First-principles data

We ran HSE06 ΔSCF on r²SCAN geometries on an O atom (neighbours Zn at 1.96 Å (which has 4 O), In at 2.06 Å (5 O), In at 2.10 Å (5 O); 2.63 Å from the defect) at an O vacancy (charge 0; the missing O was bonded to 2 Ga and 1 Zn; nearest metals Ga at 1.5 Å, Zn at 1.8 Å, In at 2.5 Å, Ga at 3.0 Å and Zn at 3.2 Å) in a-InGaZnO (In:Ga:Zn = 2:3:1) (remark: not checked against measurements; a learned potential made the glass) and found that its O 1s XPS binding energy shift vs. the mean over O atoms in the defect-free film is -1.03 eV. We ran HSE06 hybrid DFT on H_i near the a-ZrO2/a-Al2O3 interface (z = 1.6 Å into a-ZrO2 (z = 0 at interface 2), nearest bonded atoms 1 O at q = +1 and 2 Zr at q = -1) (remark: one site in one model; the H stays a proton, with its electrons on the stack's own atoms; its depth differs with its charge; this method missed its lab check) and found that its effective correlation energy U_eff at charge state 0 is -2.58 eV. When gaseous SiH2(OMe2) (name: (dimethyl ether)dihydridosilicon) is calculated with binary-encounter-Bethe (BEB) theory on G0W0 levels//ωB97X-D3(BJ) (remark: not checked against measurements), the total ionization cross section at an incident electron energy of 50 eV is 12.4 Å², the total ionization cross section at an incident electron energy of 70 eV is 12.8 Å², the total ionization cross section at an incident electron energy of 100 eV is 12.1 Å², the total ionization cross section at an incident electron energy of 200 eV is 9.37 Å², the total ionization cross section at an incident electron energy of 500 eV is 5.39 Å² and the total ionization cross section at an incident electron energy of 1000 eV is 3.25 Å². When Mn guest atoms at the symmetric (11-24)[1-100] tilt boundary of hcp Ru (sitting substitutionally on Ru positions, solute excess counted as 1.55 solute atoms per nm²) is calculated with r2SCAN meta-GGA, the shortest manganese-ruthenium distance is 2.73 Å, the Bader charge qB of the Mn impurity is 0.75 e, the grain boundary expansion relative to the clean boundary, measured along the boundary normal is 0.02 Å and the moment on the Mn solute atom is 3.70 Bohr magnetons. We ran r2SCAN meta-GGA on a Zn atom (bonded to 4 O; 3.15 Å from the defect) at an O vacancy with one H 2.5 Å away (charge -1; as H on metal; the missing O was bonded to 1 In and 3 Zn; the metals nearest to the vacant site are In at 1.6 Å, Zn at 1.8 Å, Zn at 1.8 Å, Zn at 2.1 Å and In at 3.4 Å) in indium zinc oxide (amorphous, 1 In per 2 Zn) (remark: not checked against measurements; a learned potential made the glass; it may ionize in a larger cell; metals trap two of the electrons, and in HSE06 such forms are almost never as stable as charge +1; without the cell's charged background, about 0.2 eV higher per unit of positive charge; with the core hole its sign may differ) and found that its initial-state Zn 1s core-level shift (CLS) from the mean Zn binding energy in the defect-free film is -0.36 eV and its Zn 1s BE shift (initial state only, same atom, defective minus pristine) is -0.08 eV. We ran RPBE//rev-vdW-DF2 on CH3C(O)CHCCH2_ad → CH3C(O)CHCCH_ad + H_ad on the (010) facet of ScSi terminated by both Sc and Si (axis lengths c < a < b) (remark: not checked against measurements) and found that its reaction energy with each species adsorbed separately is 0.17 eV. When the dissociation of adsorbed Al(CH3)2Cl into adsorbed Al(CH3)Cl and CH3 on the Al/Ni-terminated NiAl(110) surface bearing 3.7 cyclopentadienyl (Cp) per nm² (cell cross-section 1.64 nm^2) is calculated with harmonic transition-state theory on optB88-vdW//rev-vdW-DF2 (remark: the same calculation in rev-vdW-DF2 missed its lab check on clean surfaces' barriers; may be too fast, as any rise to the separated fragments isn't counted), the log10(kf/s⁻¹) at 200 °C is 0.7, the log10(kf/s⁻¹) at 300 °C is 2.4, the log10(kf/s⁻¹) at 400 °C is 3.7 and the log10(reaction probability per collision from the gas) at 300 °C, site blocking by the layer ignored is -8.0. We ran HSE06 hybrid DFT on an O vacancy with 2 La in place of 2 Hf beside it near the interface of orthorhombic HfO2(100) on amorphous SiO2 (in o-HfO2, 0.3 Å away from interface 1) (remark: one site in one model) and found that its total spin moment in charge state +1 is 1 Bohr magnetons and its max. Hirshfeld spin per atom (O, q = +1) is 0.77 Bohr magnetons. When Al on Sn's site next to Zn on Sn's site in rutile SnO2 (P42/mnm) (charge -2, spin 1/2, about Cs symmetry, nucleus: O with 1 Al at 1.96 Å and 2 Sn at 2.05 to 2.06 Å, 2.69 Å from the atom with the most spin, mean of 2 alike) is calculated with HSE06 hybrid DFT, the ¹⁷O principal hyperfine coupling constant (smallest in magnitude) is 0.53 MHz, the intermediate-magnitude principal value of the ¹⁷O hyperfine tensor is 0.67 MHz, the oxygen-17 hyperfine interaction tensor eigenvalue farthest from zero is -11.4 MHz and the core-polarization contribution to the ¹⁷O isotropic hyperfine coupling constant is 3.08 MHz. We ran rev-vdW-DF2 on the band of the rock of CH3 bonded to C (mixed with the rock of CH2 bonded to C and N; the 3rd highest in wavenumber of 3 such; 2 modes per cell) at the reacting site after the step N-H* + Hf(NEtMe)4 → N-Hf(NEtMe)3* + HNEtMe on α-cristobalite SiO2(101) with 4.9 NH2 per nm² (1.6 nm² cell) (remark: not checked against measurements; one of several forms of this termination; the product may have lower forms) and found that its IIR per cell (E ⊥ surface) is 0.9 km/mol. We ran r²SCAN+rVV10 on Li-Ta co-doped h-BN-like GaN (4.17% Li, 4.17% Ta of cation sites), constrained to be planar (fully relaxed Ga44Li2Ta2N48 supercell, one special quasi-random structure) and found that its effective coordination number of gallium is 3.6, its average bond distance of Ga to its bonded neighbors is 1.941 Å, its effective coordination number of lithium is 3.6, its average bond distance of Li to its bonded neighbors is 2.029 Å, its effective coordination number of tantalum is 4.1 and its average bond distance of Ta to its bonded neighbors is 1.977 Å. When the reaction RuCp2* → Ru(Cp)* + (Cp)* on Al-terminated RuAl(100) precovered with 16.1 H per nm² (cell cross-section 1.61 nm^2) is calculated with harmonic transition-state theory on rev-vdW-DF2 (remark: this method missed its lab check on clean surfaces' barriers; any barrier to entering the layer is left out; the saddle is mainly another motion than the bond's breaking; may be too fast, as any rise to the separated fragments isn't counted), the log10(reaction probability per collision from the gas) at 300 °C, site blocking by the layer ignored is -1.4. We ran rev-vdW-DF2 on the reaction WO2(C2H5)Cl* + H* → WO2Cl* + C2H6* on W(110) (remark: this method puts whole depositions too far uphill) and found that its reaction energy with each species adsorbed separately is 0.29 eV. We ran DD-RSH-CAM on the Ir_Ge defect in cristobalite-like germanium diselenide (I-42d) (remark: the carriers may be the host's own; a further charge may be stable) and found that its lowest thermodynamically stable charge state is -3 e. We ran rev-vdW-DF2 on the reaction Ir(CH2CHCH2)(CO)3* + O* → Ir(CH2CHCH2)(CO)2* + CO2* on Ir(211) precovered with 7.7 O per nm² (1.82 nm² cell) (remark: this method missed its lab check on clean surfaces' barriers; an adsorbed state may be short-lived; it may split as it lands; the barrier may be too high, as the path starts above the reactants' lowest state; a lower path, on which other bonds change too, may exist) and found that its activation energy Ea (reference: reactants adsorbed separately) is 1.09 eV. We ran r²SCAN on HSE06 geometries on Mo on Si's site in 4H-SiC (P63mc) (4H polytype, charge +1, spin 1/2, on the quasi-cubic site of Si, about Cs symmetry, nucleus: C with 3 Si at 1.88 to 1.91 Å and 1 Mo at 1.98 Å, 1.98 Å from the atom with the most spin, mean of 2 alike) and found that its N↑ − N↓ in the atom's Voronoi cell is 0.019 electrons.